Task: estimate the rVV10 result for orthorhombic C4H6N2Te2Pb (Pmmn, No. 59) (at p = 1 GPa).
Answer: atomic volume 15.7 Å³ per atom

Q: What does r2SCAN meta-GGA give for Pt7Ni4 (P-1)?
A: The formation energy is -0.09 eV atom⁻¹.